Computed values

N1 Ta1 [P-62m], interstitial sulfur (Sᵢ) diffusion, at rest S takes a site of N and pushes that atom out
functional: PBEsol on rescaled r2SCAN geometries
remark: not checked against measurements; the small cell strains the interstitial, raising its energy; the small cell strains the saddle, raising its energy; a lower path may have been missed
migration barrier for diffusion along [001] (without zero-point energy): 4.33 eV
migration barrier for diffusion along [001] (with zero-point energy from r2SCAN): 4.30 eV

Ir1 O2 [P4₂/mnm], interstitial argon (Arᵢ) diffusion
functional: r²SCAN
remark: not checked against measurements; the small cell strains the saddle, raising its energy
migration barrier for diffusion along [001] (without zero-point energy): 0.23 eV
migration barrier for diffusion along [001] (with zero-point energy): 0.22 eV